Computed values

LiCuInF6 in P4_2nm by r2SCAN+U → magnitude of e²qQ/h at the Cu site 165 MHz, highest-frequency Cu NQR line 82.8 MHz, principal component of the electric field gradient at the indium site 6.32 ×10²¹ V/m², asymmetry parameter η of the In EFG tensor 0.69, magnitude of e²qQ/h at the In site 118 MHz, highest-frequency In NQR line 18.9 MHz
Rb2NiCl7 in C2/c by r2SCAN+U+rVV10 → magnitude of e²qQ/h at the Ni site 3.16 MHz, highest-frequency Ni NQR line 1.82 MHz